First-principles data

Formula & Case & Functional & Remark & Mo 3d5/2 BE (vs. E$_F$, one-point calibration to experiment) [eV] & Mo 3d5/2 binding energy shift relative to the substrate peak [eV] & Mo 3d5/2 CLS in the initial-state approximation, relative to the substrate peak [eV] & Core-hole screening contribution to the Mo 3d5/2 BE shift relative to the substrate signal [eV] \\
\hline
pristine molybdenum (110) substrate & surface Mo atom (bonded to 10 Mo, and to N and C of the adsorbate; level with the adsorbate-free surface's top heavy atom; one of 2 alike) beside intact adsorbed 1,3-dimethylimidazol-2-ylidene, surface concentration Γ = 0.89 nm⁻² & r2SCAN ΔSCF on r2SCAN+rVV10 geometries & its lab check passed, but had no case like this & 227.98 & 0.08 & 0.17 & -0.09 \\